LDA gives Ge_{Ga} in GaAl₃O₆ (R3, No. 146) (substituted fraction x = 1/4) an energy of substitution of 3.04 eV.
PBEsol gives neutral Ni_{Co} in CoNiO₃ (R3̄, No. 148) (40 atoms per supercell) a mean outward NN displacement Δr around the defect of 0.027 Å and a largest displacement of a host atom of 0.031 Å.